Simulation summary

N12 gives Cu2SiSe2S [Cmc21, No. 36] a calculated band gap of 1.0 eV.
DFT (PBEsol) gives ZrTi3O8 [I-42m, No. 121] a calculated band gap of 2.5 eV.
r²SCAN+SOC gives the (110) surface plane of In2AgCa3 [P4/mmm, No. 123] (5.2 Å slab) a calculated band gap of 0.0 eV.
HSE06 hybrid DFT predicts that the (100) surface plane of In2Hf5 [C2/m, No. 12] (12.6 Å slab) has a calculated band gap of 0.0 eV.